Computed values

r2SCAN run on UVP (Pnma, No. 62) finished: band center ε_3p − E_F of occupied P states = -4.28 eV